## Al4Ga3MgLi7O15 (space group #12)
r2SCAN results
V/N: 8 Å³/atom

## Al4YCsCTe6 (space group #216)
r2SCAN+rVV10 results
V/N: 30 Å³/atom

## Al3Ir4CsSb (space group #129)
r2SCAN+rVV10 results
V/N: 19 Å³/atom

## Sc2BaO (space group #115)
r2SCAN results
V/N: 30 Å³/atom